crystal	symmetry	case	functional	remark	result
rhombohedral ordered ZnS0.2Se0.8	R3m	(11-20) face, 4.0 Å film	PBE	-	ionization potential 5.89 eV
orthorhombic BaO2	Immm	neutral V_Ba center, under -1.6% of biaxial strain in the (100) plane, 24-atom cell, O-rich	SevenNet-0 (machine-learned potential)	-	formation energy E_f -0.19 eV
rhombohedral FeCo2Ni4	R-3m	(11-20) face, 3.7 Å film	PBEsol	-	mean nearest-neighbor separation 2.319 angstrom; slab thickness d between the centres of the outermost atoms 2.345 angstrom; min. internuclear distance 2.220 angstrom
Ga4Te3Se	P3m1	neutral Ga-on-Te antisite (site 2 of 3), 32-atom cell, from the pure elements	LAK	doubtful: it includes the strain energy of another functional's geometry	formation energy E_f 1.97 eV
orthorhombic LaZn2Pt3	Cmmm	-	SevenNet-l3i5 (machine-learned potential)	-	transverse acoustic velocity vT in polycrystalline form 1.706 km/s; elastic Debye temperature θD 216.2 K
trigonal NbWSe3Te	P3m1	neutral V_Se center (site 2 of 3), 24-atom cell, from the pure elements	r2SCAN	doubtful: it includes the strain energy of another functional's geometry	formation energy E_f 2.43 eV
NiB	Cmcm	Ag substituting for Ni, 1 in 12	PBEsol	-	substitution energy E_sub 3.13 eV
SnSiO4	-	(100) film, about 9 Å thick (on the ordered crystal's own axes), with Se for the outermost O	PBEsol	-	ionization potential 5.21 eV
tetragonal ordered PbS0.5Se0.5	P4/mmm	(110) face, 6.0 Å film	LDA	-	ionization potential 4.58 eV
monoclinic Au3Cu5Sn8	P2/m	Ga_Sn center (site 3 of 4), 12.5% Ga	PBEsol	-	average DOS within approximately ±0.4 eV of the Fermi level 0.342 states/eV per atom
TaNbAsP	Imm2	(010) surface, 3.4 Å film	PBEsol	-	average DOS within approximately ±0.2 eV of the Fermi level 0.644 states/eV per atom
Si2GeO6	C2	-	SevenNet-0 (machine-learned potential)	-	volume 13.7 Å3/atom